Calculated properties

- MnSc2Se2S2(010) surface in Cm: r2SCAN meta-GGA adsorption energy of whole H2 in r2SCAN -0.19 eV
- HfTaC2(10-14) surface in R-3m: r2SCAN meta-GGA adsorption energy of whole H2 in r2SCAN -0.18 eV
- ThCuAsO in P4/nmm, (102) surface: r2SCAN meta-GGA adsorption energy of whole H2 in r2SCAN -0.12 eV
- Cd2Cr3IrSe8(100) surface in P4_332: r2SCAN meta-GGA adsorption energy of whole H2 in r2SCAN -0.16 eV
- Ni2CrTh4N7(001) surface in Immm: r2SCAN meta-GGA adsorption energy of whole H2 in r2SCAN -0.07 eV
- MgTi3N4(201) surface in Cmmm: r2SCAN meta-GGA adsorption energy of whole H2 in r2SCAN -0.07 eV
- Ti2GeSi3 in Amm2, (113) surface: r2SCAN meta-GGA adsorption energy of whole H2 in r2SCAN -0.41 eV
- AuCu3-type HoGa3(211) surface: r2SCAN meta-GGA adsorption energy of whole H2 in r2SCAN -0.26 eV